DFT results

With DD-RSH-CAM, we obtain for interstitial Mn in rhombohedral Bi2Se3 [R-3m] (remark: this charge state isn't settled) a minimum Mn–Se interatomic distance in charge state +2 of 2.73 angstrom. With HSE06 hybrid DFT, we obtain for a Mn-on-Pb substitution in rock-salt PbSe a minimum Mn–Se interatomic distance in charge state 0 of 2.71 angstrom and a Mn displacement from the ideal lattice site, charge state 0 of 0.04 angstrom.